rhombohedral CdZn3S3Se (space group R3m) (+4.5% shear strain between [0001] and [11-20]) was studied in Stillinger-Weber (force field) (remark: without LO-TO splitting), where its ω_max(Γ) equals 460 1/cm. trigonal PbRuTeO6 (space group P312) (+2% biaxial strain in the (0001) plane) was studied in hybrid DFT (HSE06) (remark: without LO-TO splitting), where its ω_max(Γ) equals 669 1/cm.